(0001) face of beta-Si3N4 with surface densities of 6.0 nm⁻² F and 6.0 nm⁻² NH, C atom (in CH3; bonded to 3 H, and to Si of the surface) of reacted HfCp2Me2 (split into C11H13FHf (with F from the slab, with no bond to the surface) and CH3 (on Si)), adsorbed at a surface density of 0.67 × 10¹⁴ per cm²
functional: r²SCAN ΔSCF on r²SCAN+rVV10 geometries
remark: its lab check passed, but had no case like this; other products may be lower
binding energy Eb of the carbon 1s level with respect to the vacuum level of the surface without adsorbates (calibrated to one measured line): 289.37 eV

ZrCp(NMe2)3 adsorbed on bare CoSi2(111), ending in a Si-Co-Si trilayer, molecular adsorbate, areal density 0.91 nm⁻²
functional: r²SCAN+rVV10
remark: partly dissociated, with a bond stretched by over 18%
deformation energy of the substrate: 0.25 eV